Crystal	Symmetry	Case	Method	Remark	Result	measured
Ta3Nb3Ir2	Pmm2	-	optB88-vdW	doubtful: it includes the strain energy of another functional's geometry	formation enthalpy -0.46 eV per atom	-
CsTaOBr2Cl2	C2, No. 5	-	DFT (r2SCAN)	-	crystallographic density D_x 4.665 g/cm^3; mean distance to the closest neighbouring atom 2.425 Å; length of lattice vector b 3.960 Å; lattice constant c 8.392 Å; interaxial angle β in the conventional cell 111.9 degrees; average nearest-neighbor distance for chlorine atoms 2.377 Å	-
Li2ZnAsS4	I-42m, No. 121	-	WC	-	theoretical E_gap 0.00 eV	-
BaGaBO3F2	P63/m, No. 176	-	DFT (r2SCAN)	-	formation enthalpy -3.06 eV per atom	-
LiCuC2	P4/mmm, No. 123	-	DFT (PBEsol)	-	lowest ω_opt(Γ) (< 0 if imaginary) 166.9 cm⁻¹	-
LaAu2Si2	I4/mmm, No. 139	-	hybrid DFT (HSE06)	-	formation enthalpy -0.70 eV per atom	-
CsBeAs	P4/nmm	-	WC	-	lowest ω_opt(Γ) (< 0 if imaginary) 53.19 cm⁻¹	-
Zn4AuCu	P4/mmm, No. 123	-	DFT (r2SCAN)	-	crystallographic density D_x 10.30 g/cm^3; mean distance to the closest neighbouring atom 2.618 Å; lattice parameter a 3.147 Å; lattice constant c 8.495 Å; average distance from the Zn site to its 12 nearest neighbors 2.755 Å	-
RbCs2K2F5	C2/m, No. 12	-	r²SCAN+rVV10	doubtful	reciprocal of the direction-averaged inverse hole effective mass 5.057 m₀	-
Cs2SeI4	I4/mmm, No. 139	+1.5% biaxial strain in the (001) plane	DFT (r2SCAN)	-	volume 53.8 Å³ per atom	-
Sr3Lu4O9	R32	-	MACE-MPA-0+D3(BJ) (machine-learned potential)	-	lowest ω_opt(Γ) (< 0 if imaginary) -42.07 cm⁻¹	-
MgLaZnIn	F-43m, No. 216	-	DFT (PBEsol)	-	volume 23.7 Å³ per atom	-
Sn2AsPS6	R3, No. 146	-	optB88-vdW	-	B_0 26 GPa	-
Hf3N4	C2/m, No. 12	-	DFT (r2SCAN)	-	theoretical E_gap 1.30 eV	Hf3N4 (cubic Th3P4 type, I-43d): band gap 1.8 eV (nearly direct; spectroscopy combined with theory, soft X-ray spectroscopy)
RbMoSO6	P312, No. 149	-	LDA+SOC	-	N(E) within ~0.2 eV of E_F 0.295 states/eV per atom; maximum atom-resolved spin moment 0.075 Bohr magnetons; maximum absolute local orbital moment 0.001 Bohr magnetons	-
GaGeO3	P-31m, No. 162	-	DFT (PBEsol)	-	θ_D^el 485.1 K	-
CaZn2Si2	I4/mmm, No. 139	-	DFT (PBEsol)	-	N(E) within ~0.2 eV of E_F 0.210 states/eV per atom	-
BaCa2O3	Immm, No. 71	-	Hartree-Fock+SOC	without LO-TO splitting	highest phonon wavenumber at q = 0 (without LO–TO splitting) 415 cm⁻¹	-
ordered ZnS0.625Te0.375	P3m1, No. 156	-	DFT (PBEsol)	-	volume 22.3 Å³ per atom	-
Hf5Ru3	P4/mmm, No. 123	-	DFT (r2SCAN)	-	formation enthalpy -0.60 eV per atom	-
La4RuIr	Cmmm, No. 65	-	PET-OMat-S (machine-learned potential)	-	Hill shear modulus 17.57 GPa; isotropic Young's modulus in the Voigt–Reuss–Hill (VRH) scheme 47.55 GPa; Poisson's ratio (Voigt–Reuss–Hill average) 0.353; longitudinal sound speed in the polycrystalline material 3.305 km/s; polycrystalline transverse sound velocity 1.574 km/s; θ_D^el 164.1 K	-
SrZn2GaSi	I4mm, No. 107	+1.6% uniaxial strain along [100]	HSE12s	-	N(E) within ~0.2 eV of E_F 0.211 states/eV per atom; strain energy per atom 1.811 meV/atom; uniaxial stress (+ tensile, − compressive) 1.754 GPa	-
Ag2ZnGeTe4	I-4, No. 82	-	PET-OMat-S (machine-learned potential)	-	lowest ω_opt(Γ) (< 0 if imaginary) 27.18 cm⁻¹	-
As3S3O2	I4/mmm, No. 139	-	r²SCAN+D3(BJ)	-	volume 15.9 Å³ per atom	-
ZnVN2	R-3m, No. 166	-	TM	-	volume 9.3 Å³ per atom	-
RbNaHgF6	P312	-	DFT (r2SCAN)	-	volume 19.4 Å³ per atom	-
HfZn3Ga3	R-3m	-	DFT (r2SCAN)	-	crystallographic density D_x 7.824 g/cm^3; mean distance to the closest neighbouring atom 2.749 Å; lattice parameter a 5.498 Å; lattice constant c 14.20 Å; average distance from the Hf site to its 12 nearest neighbors 2.799 Å	-
LaFeCoP2	I-4m2, No. 119	-	MACE-MPA-0 (machine-learned potential)	-	second-order elastic constant C44 46.87 GPa; Poisson's ratio (Voigt–Reuss–Hill average) 0.326; longitudinal sound speed in the polycrystalline material 5.404 km/s; polycrystalline transverse sound velocity 2.748 km/s; θ_D^el 365.9 K	-
In2NP	R3m, No. 160	-	DFT (PBEsol)	-	lowest ω_opt(Γ) (< 0 if imaginary) 39.74 cm⁻¹	-
Na5PS	P4/mmm, No. 123	-	PBEsol+D3	doubtful	reciprocal of the direction-averaged inverse hole effective mass 0.682 m₀	-
Mg2La3Ga	Cmmm, No. 65	-	DFT (PBEsol)	-	volume 28.2 Å³ per atom	-
Sc3InAl2N6	P3m1, No. 156	-	DFT (PBEsol)	-	theoretical E_gap 0.52 eV	-